Compound, Case, Theory, Remark, Result
unsupported 6-cation-layer ZrO2 (001) slab cleaved from the centrosymmetric orthorhombic Pbcn phase, "indices for (a, b, c) = (5.0, 5.6, 5.2) Å, 2 H2O(ads) per 28 Å² on each side", one-shot HSE06 on r²SCAN+rVV10 orbitals and geometries, not checked against measurements; the Pbcn crystal isn't quite a minimum; it may have no barrier to the lower form; only metastable, "relative energy (references: bulk monoclinic P21/c and free H2O, 0 K) 70.3 meV per cation"
a free-standing (110) film of 8 cation layers cut from polar orthorhombic (Pca21) Hf0.5Zr0.5O2, "polar axis c, Hf and Zr in alternate planes, with 4 H2O taken up on each face per 37 Å² cell", r²SCAN on r²SCAN+rVV10 geometries, not checked against measurements, "relative energy (references: bulk monoclinic P21/c and free H2O, 0 K) -137.9 meV per cation; parent bulk phase energy with the monoclinic (P21/c) bulk set to zero 55.3 meV per cation"
"m-HfO2 (001) slab in vacuum (P21/c, 4 cation layers)", H2O coverage of 2 per 26 Å² on each side, LDA on r²SCAN+rVV10 geometries, not checked against measurements, "relative energy (references: bulk monoclinic P21/c and free H2O, 0 K) -166.2 meV per cation"